First-principles data

Q: What does rev-vdW-DF2 give for Si2Cl6(ads) → SiCl2SiCl3(ads) + Cl(ads) on Si-terminated CoSi2(111), CH2CHCH2-precovered at 5.4 nm⁻² (A = 1.12 nm²) (remark: the barrier may be too high, as the path starts above the reactants' lowest state; the surface itself rearranges; the layer rearranges into a higher form than its reference, and a lower one may exist; the barrier may be too low, as DFT didn't follow the whole path)?
A: The Si-Cl distance in the transition state (breaking bond) is 2.61 Å, the magnitude of the transition state's imaginary frequency (rigid slab) is 150 cm-1, the net Bader charge on the adsorbate in the transition state is -0.63 e and the zero-point correction to the forward barrier is -0.05 eV.

Task: estimate the rev-vdW-DF2 result for the elementary step SiH2Cl2* → SiH2Cl* + Cl* on δ-phase Ni2Si(100) in the b < a < c axis setting (Ni termination) with Si pre-adsorbed at 13.4 per nm² (A = 1.05 nm²) (remark: the surface itself rearranges).
Answer: Si-Cl distance in the transition state (breaking bond) 2.17 Å, magnitude of the transition state's imaginary frequency (rigid slab) 81 cm-1, net Bader charge on the adsorbate in the transition state -0.25 e and zero-point correction to the forward barrier -0.02 eV